First-principles data

## reaction Zr(CH3CH(CH2)CH3)Cp2Cl* → ZrCp2Cl* + CH3CH(CH2)CH3* on Al-terminated D023-ZrAl3(110)
rev-vdW-DF2 results
remark: the saddle is mainly another motion than the bond's breaking
Zr-C distance in the transition state (breaking bond): 2.75 Å
magnitude of the transition state's imaginary frequency (rigid slab): 27 cm-1
net Bader charge on the adsorbate in the transition state: -0.56 e
zero-point correction to the forward barrier: -0.02 eV